| formula | symmetry | functional | hole mass (harmonic mean over directions) [m_e] |
|---|---|---|---|
| Au2Sr2AsPO8 | Amm2 | WC | 1.103 |